DFT results

MoO2Br2 in Cc; vdW-DF2; CBM effective mass: 1.04 m_e
Ga<sub>3</sub>Te<sub>2</sub>Se in #12; DFT-LDA; CBM effective mass: 0.21 m_e
ordered GaTe<sub>0.5</sub>Se<sub>0.5</sub> in #186; r2SCAN+D3(BJ) (remark: doubtful); CBM effective mass: 0.30 m_e
PbSr3Li4N4 in #121; vdW-DF-C09; CBM effective mass: 1.06 m_e
In<sub>2</sub>Ga<sub>2</sub>SSe<sub>3</sub> in #8; r2SCAN+D3(BJ); CBM effective mass: 0.14 m_e
As<sub>2</sub>Se<sub>2</sub>S in #12; PBE+D3(BJ); CBM effective mass: 0.27 m_e
PbCdTe<sub>2</sub> in #160; vdW-DF-cx (remark: doubtful); CBM effective mass: 0.35 m_e
Li6VBr4Cl4 in I4/mmm; DFT-LDA; CBM effective mass: 1.14 m_e
Nb2O5 in P21/m, sheet, 2 layers; GGA-PBE; CBM effective mass: 0.71 m_e
KNaTaNbO<sub>6</sub> in #160; GGA-PBE; CBM effective mass: 0.54 m_e
Cs<sub>2</sub>AlGaS<sub>4</sub> in #5; DFT-LDA; CBM effective mass: 0.33 m_e
Cs<sub>2</sub>Y<sub>2</sub>Hg<sub>2</sub>SeS<sub>5</sub> in #38; r²SCAN; CBM effective mass: 0.34 m_e
Bi<sub>2</sub>Sb<sub>2</sub>S<sub>3</sub>TeSe<sub>2</sub> in #8; PBE+D3(BJ); CBM effective mass: 0.17 m_e
TiSiO<sub>4</sub> in #5; r²SCAN (remark: doubtful); CBM effective mass: 6.67 m_e
B2CSe in R3m, sheet, 2 layers; rev-vdW-DF2; CBM effective mass: 1.06 m_e
ordered Sc<sub>0.5</sub>In<sub>0.5</sub>N in #123; rSCAN (remark: doubtful); CBM effective mass: 0.21 m_e
Zr<sub>2</sub>SO<sub>3</sub> in #31; r²SCAN; CBM effective mass: 0.52 m_e
Zn<sub>3</sub>SeTe<sub>2</sub> in #156; GGA-PBEsol; CBM effective mass: 0.09 m_e
TiBr<sub>2</sub>Cl<sub>2</sub> in #5; r2SCAN+D3(BJ); CBM effective mass: 4.42 m_e
MoSeTe in #186; LDA (VWN); CBM effective mass: 0.49 m_e
BiInSe3 in R3m, sheet, 1 layer; PBE+D3(BJ); CBM effective mass: 0.14 m_e
YScInN<sub>3</sub> in #107; GGA-PBEsol (remark: doubtful); CBM effective mass: 0.28 m_e
Hf3S5Te in R3; PBE+D3(BJ); CBM effective mass: 0.52 m_e
ordered Mg<sub>3</sub>Sb<sub>1.5</sub>As<sub>0.5</sub> in #166; r²SCAN; CBM effective mass: 0.26 m_e